DFT results

α-cristobalite SiO2(101) with 4.9 single silanols per nm², band of the O-H stretch of OH bonded to Si (one mode per cell) at the reacting site before the step O-SiMe3* + ZnEt2 → O-ZnEt* + SiMe3Et (earlier: SiMe3(NMe2) binds at O-H and loses NMe2 as HNMe2), 1.6 nm² cell
functional: rev-vdW-DF2
average length of the bonds undergoing the stretching vibration: 0.974 Å